Computed values

r²SCAN run on TbCl₂F in C2/c, no. 15 (remark: 4f levels left out) finished: calculated hydrostatic deformation potential of the lowest direct gap (dE/d ln V) = -0.04 eV, bulk modulus −V(∂P/∂V) = 60.1 GPa
r2SCAN+rVV10 run on GeSb in C2/m finished: calculated hydrostatic deformation potential of the lowest direct gap (dE/d ln V) = 2.00 eV, bulk modulus −V(∂P/∂V) = 23.1 GPa
r²SCAN run on SnNa₄O₄ in P-1, no. 2 finished: calculated hydrostatic deformation potential of the lowest direct gap (dE/d ln V) = -1.28 eV, bulk modulus −V(∂P/∂V) = 53.6 GPa
r2SCAN+rVV10 run on AlInSe₂ in P-1, no. 2 finished: calculated hydrostatic deformation potential of the lowest direct gap (dE/d ln V) = 4.90 eV, bulk modulus −V(∂P/∂V) = 19.8 GPa
r²SCAN run on Ag5BiF8 in I-4 finished: calculated hydrostatic deformation potential of the lowest direct gap (dE/d ln V) = -0.58 eV, bulk modulus −V(∂P/∂V) = 60.8 GPa